Task: estimate the DFT (r2SCAN) result for N at the Σ11 (113)[1-10] symmetric tilt grain boundary in fcc Ir (one solute atom per 0.86 nm²) (remark: not checked against measurements).
Answer: solute energy at the most stable free-surface site on either side of the fracture, relative to interstitial solution in bulk Ir (negative = segregates) -3.38 eV